Simulation summary

- clean Ru(0001), Hf atom (bonded to 4 I, and to 3 Ru of the surface) of intact adsorbed HfI4, surface coverage 0.99 nm⁻²: r²SCAN+rVV10 (remark: partly dissociated, with a bond stretched by over 18%) min. Hf-I bond distance 3.06 angstrom, maximum bond distance r$_{max}$(Hf–I) 3.17 angstrom, length of the shortest bond from hafnium to surface ruthenium 2.43 angstrom, d$_{max}$(Hf–Ru_surf) 2.76 angstrom, perpendicular height above the outermost heavy atom of the adsorbate-free substrate 2.0 angstrom